Simulation summary

Task: estimate the PBEsol+DMFT result for TiHfF6 (Fm-3m).
Answer: largest long-lived d-shell local moment in the paramagnetic state 1.970 μB and maximum equal-time d-shell moment 1.999 μB

Task: estimate the PBEsol+DMFT result for the Ni_{Fe} defect in IrFeTi2 (Fm-3m) (site fraction 1/8).
Answer: largest long-lived d-shell local moment in the paramagnetic state 0.889 μB and maximum equal-time d-shell moment 1.872 μB

Task: estimate the PBEsol+DMFT result for CoIr2 (C2/m).
Answer: largest long-lived d-shell local moment in the paramagnetic state 0.671 μB, maximum equal-time d-shell moment 1.623 μB and mass enhancement m*/m 1.617

Q: What does PBEsol+DMFT give for MnTi3La2B4 (C222)?
A: The largest long-lived d-shell local moment in the paramagnetic state is 0.611 μB, the maximum equal-time d-shell moment is 2.048 μB and the mass enhancement m*/m is 1.226.

Q: What does PBEsol+DMFT give for the (001) surface of MnCu4Te4 (I-42m) (thickness t = 17.7 Å)?
A: The largest long-lived d-shell local moment in the paramagnetic state is 3.768 μB and the maximum equal-time d-shell moment is 3.890 μB.

Task: estimate the PBEsol+DMFT result for V2CaO5 (Pmmn).
Answer: largest long-lived d-shell local moment in the paramagnetic state 0.996 μB and maximum equal-time d-shell moment 1.578 μB

Task: estimate the PBEsol+DMFT result for the (001) surface of Ni2PtF8 (C2/m) (4.2 Å film) (remark: not the ground state).
Answer: largest long-lived d-shell local moment in the paramagnetic state 1.930 μB and maximum equal-time d-shell moment 1.949 μB

Q: What does PBEsol+DMFT give for the (100) surface of Fe2RhAu (I4/mmm) (3.8 Å film)?
A: The largest long-lived d-shell local moment in the paramagnetic state is 2.800 μB and the maximum equal-time d-shell moment is 2.938 μB.

Q: What does PBEsol+DMFT give for the (100) surface of ZnNiPt2 (I4/mmm) (thickness t = 3.9 Å)?
A: The largest long-lived d-shell local moment in the paramagnetic state is 0.503 μB, the maximum equal-time d-shell moment is 1.059 μB and the mass enhancement m*/m is 1.758.

Q: What does PBEsol+DMFT give for Ni5SnGe (P4/mmm)?
A: The largest long-lived d-shell local moment in the paramagnetic state is 0.035 μB and the maximum equal-time d-shell moment is 0.976 μB.

Task: estimate the PBEsol+DMFT result for the P_{O} defect (site 4 of 5) in Na2H4NiSe2O10 (P-1) (site fraction 1/20).
Answer: largest long-lived d-shell local moment in the paramagnetic state 1.893 μB and maximum equal-time d-shell moment 1.922 μB

Task: estimate the PBEsol+DMFT result for HfTiSi2 (C2).
Answer: largest long-lived d-shell local moment in the paramagnetic state 0.103 μB, maximum equal-time d-shell moment 1.625 μB and mass enhancement m*/m 1.095

Task: estimate the PBEsol+DMFT result for the (110) surface of Fe2CuAl3 (P4/mmm) (4.1 Å film).
Answer: largest long-lived d-shell local moment in the paramagnetic state 1.652 μB, maximum equal-time d-shell moment 2.208 μB and mass enhancement m*/m 3.286

Q: What does PBEsol+DMFT give for the (10-11) surface of KRuO3 (R-3m) (4.5 Å film)?
A: The largest long-lived d-shell local moment in the paramagnetic state is 0.743 μB and the maximum equal-time d-shell moment is 1.654 μB.

Q: What does PBEsol+DMFT give for Cd substituting for Co (site 2 of 2) in Co2B2O5 (P-1) (1 in 8)?
A: The largest long-lived d-shell local moment in the paramagnetic state is 2.899 μB and the maximum equal-time d-shell moment is 2.917 μB.

Q: What does PBEsol+DMFT give for the (010) surface of Zn3Rh2Mg (P2_1/m) (thickness t = 8.1 Å)?
A: The largest long-lived d-shell local moment in the paramagnetic state is 0.065 μB, the maximum equal-time d-shell moment is 1.021 μB and the mass enhancement m*/m is 1.087.

Task: estimate the PBEsol+DMFT result for sodium trifluorocuprate (Pnma).
Answer: largest long-lived d-shell local moment in the paramagnetic state 0.964 μB and maximum equal-time d-shell moment 0.984 μB

Q: What does PBEsol+DMFT give for wurtz-kesterite FeAg2SiS4?
A: The largest long-lived d-shell local moment in the paramagnetic state is 3.280 μB and the maximum equal-time d-shell moment is 3.358 μB.

Q: What does PBEsol+DMFT give for the (100) surface of Ni2YSiP (I4mm) (thickness t = 3.9 Å)?
A: The largest long-lived d-shell local moment in the paramagnetic state is 0.038 μB, the maximum equal-time d-shell moment is 0.978 μB and the mass enhancement m*/m is 1.127.

Task: estimate the PBEsol+DMFT result for the (010) surface of Cr5V (Cmmm) (thickness t = 12.0 Å).
Answer: largest long-lived d-shell local moment in the paramagnetic state 0.450 μB, maximum equal-time d-shell moment 2.195 μB and mass enhancement m*/m 1.357

Task: estimate the PBEsol+DMFT result for the Sc_{Hf} defect in Co4VHf (F-43m) (site fraction 1/4).
Answer: largest long-lived d-shell local moment in the paramagnetic state 0.747 μB and maximum equal-time d-shell moment 2.102 μB

Task: estimate the PBEsol+DMFT result for HfZrMnFe (F-43m).
Answer: largest long-lived d-shell local moment in the paramagnetic state 0.488 μB and maximum equal-time d-shell moment 1.884 μB

Task: estimate the PBEsol+DMFT result for the Mo_{Fe} defect in Fe4MnSc (F-43m) (6.25% Mo doping).
Answer: largest long-lived d-shell local moment in the paramagnetic state 3.668 μB and maximum equal-time d-shell moment 3.801 μB

Task: estimate the PBEsol+DMFT result for a neutral In vacancy (11-fold site) in MgNiIn5 (P4/mmm) (28-atom cell).
Answer: largest long-lived d-shell local moment in the paramagnetic state 0.061 μB and maximum equal-time d-shell moment 0.959 μB